Computed values

At the r2SCAN level, AuNaGe (Imm2, No. 44) shows a density of 8.05 g/cm³, an energy above competing phases of -45 meV/atom, a cohesive energy of 3.12 eV/atom and a states at Fermi level of 0.26 per eV per atom.
At the r2SCAN level, InAuTb (P63mc, No. 186) shows a formation energy of -0.80 eV/atom.
According to HSEsol, CdGeN2 (cadmium germanium nitride) (Pmc21, No. 26) has a volume of 12.7 Å³/atom.
At the r2SCAN level, FeMgBa2O6 (Fm-3m, No. 225) shows a largest atomic moment of 2.26 μB, a magnetisation of 0.37 T, a size of the spin polarisation at Fermi level of 100 % and a lead of parallel spins over the best other order of 53 meV per magnetic atom.
According to HSE06, RbGe3AsS5 (C2, No. 5) has a theoretical band gap of 1.99 eV.
At the r2SCAN+U+rVV10 level, MnCuBr4 (P2/m, No. 10) shows a formation energy of -0.78 eV/atom.
At the HSE06 level, Ra2CrTaO6 (Fm-3m) shows a volume of 13.5 Å³/atom.
According to r2SCAN, delafossite-type NbCuN2 has a density of 6.18 g/cm³, an energy above competing phases of 137 meV/atom and a cohesive energy of 5.56 eV/atom.
According to r2SCAN+D4, PH5Cl4 (Cm, No. 8) has a theoretical band gap of 5.31 eV.
According to r2SCAN, BiMnMg (P21/m, No. 11) has a net magnetic moment of 0.00 μB/atom.
At the HSE06 level, Sc2ZnTe4 spinel shows a theoretical least direct gap of 0.19 eV.
At the r2SCAN level, MnK2BH6 (P-3m1, No. 164) shows a formation energy of -0.13 eV/atom.